First-principles data

MoOCl$_3$ (molybdenum oxytrichloride) (P2$_1$/c, No. 14), neutral O monovacancy, 40-atom supercell by r2SCAN+rVV10 -> net spin moment of the cell 10 μB, largest spin moment on one atom 2.068 μB
WMoSe$_2$Te$_2$ (P-3m1, No. 164), Nb replacing W, 1-in-6 replacement by HSE (remark: doubtful) -> net spin moment of the cell 0.500 μB, largest spin moment on one atom 0.130 μB
LiCNS (Pnma), neutral Li vacancy, 32-atom cell by B1WC (remark: doubtful) -> net spin moment of the cell 0.500 μB, largest spin moment on one atom 0.097 μB
ZnInNO (Pmc21), neutral In vacancy, 32-atom cell by rMS-RPBEl -> net spin moment of the cell 2.951 μB, largest spin moment on one atom 0.628 μB